Q: What does r2SCAN give for a dilute solid solution of antimony in trigonal V₆C₅?
A: The heat of solution of antimony on the vanadium sublattice is 5.94 eV, the solution energy of Sb on the V site at saturation is 5.94 eV and the misfit volume of substitutional antimony on the vanadium sublattice is 6.6 Å3.